Computed values

CaF2 in Pnma was studied in r2SCAN, where its ρ_calc equals 3.52 g/cm³, its energy relative to competing phases equals 35 meV per atom and its atomization energy per atom equals 5.49 eV atom⁻¹. In the lab, CaF2 (Fm-3m) shows a cohesive energy of 1548 kJ/mol (298 K, enthalpy of atomization at 25 C). In the lab, CaF2 (fluorite, Fm-3m) shows a density of 3190 kg/m³ (298 K).
Within vdW-DF-cx, zirconium disulphide in P-3m1 is found to have a ρ_calc of 3.89 g/cm³ and an energy relative to competing phases of -34 meV per atom. In the lab, it shows a density of 3.82 g/cm³ (hexagonal, theoretical density).